Computed values

crystal & symmetry & case & functional & remark & result \\
\hline
Sc2Pd3Al & P-3m1 & (10-10) surface, 11.7 Å film & r2SCAN+D3(BJ) & - & density of states within about 0.2 eV of the Fermi level 0.602 states/eV per atom \\
rhombohedral PbSnSe2 (lead tin selenide) & R-3m & (11-20) slab, t_film = 8.5 Å & HSE & doubtful: it includes the strain energy of another functional's geometry & surface energy 0.18 J/m² \\
AuAl2 & - & (311) film, about 13 Å thick, with Ga for the outermost Al & HSE & - & work function 4.68 eV \\
rhombohedral Ti3MoC4 (titanium molybdenum carbide) & R-3m & (11-20) slab, t_film = 7.6 Å & HSEsol & doubtful: it includes the strain energy of another functional's geometry & surface energy 3.85 J/m² \\
cubic Cs2PoAt6 & Fm-3m & Po-site Te, on 1 of 4 sublattice sites & r²SCAN & - & lattice constant a 12.25 Å; mean distance from the doped site to its 6 nearest neighbours 3.063 Å; change in volume per atom -0.649 % \\
NbW2S4Te2 & Cm & sheet, 1 layer & r²SCAN & - & density of states within about 0.2 eV of the Fermi level 0.351 states/eV per atom \\
Ni3Fe & R-3m & (11-20) surface, 3.7 Å film & HSE12s & - & calculated band gap 0.00 eV \\
tetragonal LaIrRhSb2 (lanthanum iridium rhodium antimonide) & P4/nmm & neutral vacancy on the Sb sublattice (5-fold site), cell size N_atoms = 30 & HISS & - & density of states within about 0.4 eV of the Fermi level 0.475 states/eV per atom \\
orthorhombic Al3ZnLi2Ni3Sc3 & Imm2 & - & optB88-vdW & - & density of states within about 0.4 eV of the Fermi level 0.617 states/eV per atom \\
AsP3Te6 & Cm & - & vdW-DF3-opt1 & - & volume 26.1 Å³ per atom \\
tetragonal Nb-Mn-Au compound NbMnAu2 & P4/mmm & neutral H interstitial, 32-atom cell, μ_i = μ_i(pure element) & r²SCAN & doubtful: it includes the strain energy of another functional's geometry & formation energy 0.04 eV \\
tetragonal CaLaS2 (calcium lanthanum sulfide) & P4/mmm & (110) slab, t_film = 14.3 Å & GGA-PBEsol & - & density of states within about 0.2 eV of the Fermi level 0.367 states/eV per atom \\
tetragonal TiPtS4 (titanium platinum sulfide) & I41md & - & HSE & - & density of states within about 0.4 eV of the Fermi level 0.150 states/eV per atom \\
orthorhombic Sr-Al compound Sr2Al3 & Cmcm & - & GGA-PBEsol & - & formation energy -0.19 eV per atom \\
tetragonal Hf-Ti-In compound HfTi2In & P4/mmm & - & GGA-PBEsol & - & density of states within about 0.4 eV of the Fermi level 1.154 states/eV per atom \\
tetragonal Hf-Ti-Mo-Ni compound HfTiMoNi & P4mm & (110) slab, t_film = 9.0 Å & r²SCAN & - & work function 4.18 eV \\
rhombohedral Y8As3Te4Se & R-3m & neutral vacancy on the As sublattice, 32-atom cell, μ_i = μ_i(pure element) & SevenNet-l3i5 (machine-learned potential) & - & formation energy 3.75 eV \\
tetragonal Sc-Pt-Pd-Zn compound ScPtPdZn & I-4m2 & - & r²SCAN & - & lattice constant a 4.133 Å; lattice constant c 7.347 Å; density 10.90 g/cm³; mean distance to the nearest neighbour 2.765 Å; shortest distance between two atoms 2.765 Å \\
K3CuC4N4 & R3c & - & r²SCAN & - & calculated widest gap near the Fermi level 4.401 eV; calculated gap between filled and empty levels 4.401 eV \\
Cu7Al & Fm-3m & Ga substituting for Al, 1 in 4 & r2SCAN+SOC & - & density of states within about 0.4 eV of the Fermi level 0.277 states/eV per atom \\
tetragonal Zr-Ta-Rh compound Zr2TaRh & P4/mmm & Ta-site Sn, on 1 of 8 sublattice sites & r2SCAN+SOC & - & substitution energy -0.96 eV \\
trigonal SnGe11 (tin germanide) & P31m & neutral vacancy on the Ge sublattice (site 3 of 5), 36-atom supercell, Ge-rich conditions & MACE-MPA-0 (machine-learned potential) & - & formation energy 1.76 eV \\
Ti-Rh-Pt compound Ti3RhPt2 & - & (110)-oriented film, film thickness ca. 8 Å, Miller indices {110} in the underlying tetragonal lattice, Pd substitution at the outermost Pt positions & HISS & doubtful & work function 4.02 eV \\
triclinic CdLiAgSiSe3S & P1 & - & r²SCAN & - & electron effective mass 0.21 electron masses \\
trigonal CuGaTe2 (copper gallium telluride) & P3m1 & (11-20) slab, t_film = 4.2 Å & DFT-LDA & - & ionization energy 5.34 eV \\
hexagonal Mg-In compound MgIn2 & P-62m & (10-10) slab, t_film = 4.8 Å & r²SCAN & - & work function 3.79 eV \\
tetragonal Sc4Bi2O (scandium bismuth oxide) & I4/mmm & (100) slab, t_film = 10.7 Å & DFT-LDA & doubtful: it includes the strain energy of another functional's geometry & surface energy 1.19 J/m² \\
rhombohedral Cs4ZnAs2 (cesium zinc arsenide) & R-3m & (11-20) slab, t_film = 9.2 Å & HSE & - & electron affinity 1.90 eV \\
LaPdGeP & P4/nmm & (100) surface, 6.2 Å film & HSE & - & density of states within about 0.2 eV of the Fermi level 0.428 states/eV per atom \\
cubic Pt-Ag compound PtAg3 & Pm-3m & Ag-site Bi, on 1 of 24 sublattice sites & HSE & - & substitution energy -0.40 eV \\
Fe3Co4NiB4 & Cmm2 & Ag substituting for Fe (next to 4 B, 8 Co, 1 Fe and 2 Ni), 1 in 9 & HSE & doubtful: it includes the strain energy of another functional's geometry & substitution energy 2.83 eV \\
tetragonal Ba-Sr-Pd compound Ba2Sr2Pd & P4/mmm & neutral N interstitial, cell size N_atoms = 30 & BEEF-vdW & - & density of states within about 0.4 eV of the Fermi level 0.814 states/eV per atom \\